Computed values

wurtzite zinc oxide (P6₃mc), N_O-S_O, C1 geometry, q = -1; PBEsol at r2SCAN's lattice; mean distance from N to 4 Zn neighbours (for the defect's N): 1.900 Å